DFT results

LDA gives In2GaTe3 (space group Immm) a mean density of states in a window of roughly ±0.2 eV centred on E_F of 0.412 states/eV per atom, a Voigt–Reuss–Hill shear modulus of 21.48 GPa, a Young's modulus (Voigt–Reuss–Hill average) of 56.77 GPa, a VRH Poisson's ratio of 0.322, a v_L (polycrystal) of 3.435 km s⁻¹ and an aggregate shear-wave velocity V_S of 1.761 km s⁻¹.